{"formula": "K3SbS4", "sg": "I-43m", "xc": "r²SCAN", "net magnetic moment [μB/atom]": 0.00}